Simulation summary

According to r²SCAN+rVV10, the (11-20) surface of MgZn3O4 (space group P3m1) (4.9 Å film) has a surface energy of 1.45 J m-2.
According to MACE-MPA-0 (machine-learned potential), the (010) surface plane of Ta₂O₅ (space group Cmmm) (13.0 Å thick layer) has a surface energy of 0.69 J m-2.
At the r2SCAN meta-GGA level, the (112̄0) surface plane of InAlAsBi (space group R3m) (20.1 Å thick layer) shows a surface energy of 0.50 J m-2.
According to DFT-LDA, the (110) surface of In2PAs (space group I-42d) (6.3 Å film) (remark: doubtful: it includes the strain energy of another functional's geometry) has a surface energy of 0.78 J m-2.
According to DFT (PBEsol), the (100) surface of Cd5S2Se2Te (space group I-4m2) (4.3 Å film) has a surface energy of 0.29 J m-2.
At the DFT (PBEsol) level, the (112̄0) surface plane of Li₄SrCTe (space group R3m) (8.5 Å thick layer) (remark: doubtful: it includes the strain energy of another functional's geometry) shows a surface energy of 0.26 J m-2.
According to RPBE, the (101̄0) surface plane of Cd₃Mg₃S₃Te₂Se (space group P31m) (13.0 Å thick layer) (remark: doubtful: it includes the strain energy of another functional's geometry) has a surface energy of 0.21 J m-2.
At the RPBE level, the (110) surface of zinc-blende FeN (space group F-43m) (4.4 Å film) (remark: doubtful: it includes the strain energy of another functional's geometry) shows a surface energy of 1.72 J m-2.
At the DFT (PBE) level, the (112̄0) surface plane of SnPbSe₂ (space group R3̄m) (6.4 Å thick layer) (remark: doubtful: it includes the strain energy of another functional's geometry) shows a surface energy of 0.46 J m-2.
According to DFT (PBEsol), the (100) surface of WGeSi (space group Cmmm) (9.2 Å film) has a surface energy of 2.16 J m-2.
According to DFT (PBEsol), the (0001) surface plane of D019 Rh₃Mo (8.7 Å thick layer) (remark: doubtful: it includes the strain energy of another functional's geometry) has a surface energy of 2.72 J m-2.
According to revPBE, the (001) surface plane of C54 TiGe₂ (8.8 Å thick layer) (remark: doubtful: it includes the strain energy of another functional's geometry) has a surface energy of 1.39 J m-2.